compound	space group	theory	remark	net spin moment [μ_B/atom]
HoNi4Zn8	I4/mmm, #139	DFT (r2SCAN)	4f moments left out	0.00
Ga24HfGe5O48	P2/m, #10	r2SCANh	-	0.00